compound & case & method & remark & E_seg(Ga) vs. slab center, negative means segregation is favored [eV per Ga] \\
\hline
wurtzite ZnO (101̄0) slab model (space group P63mc, 6 cation layers, no substrate) & 2×1 cell, bare, doped with 1 Ga for Zn and 1 N for O per 34 Å² cell, dopants in the second cation layer & r²SCAN on r²SCAN+rVV10 geometries & the same calculation in r2SCAN+rVV10 missed its lab check & -0.100 \\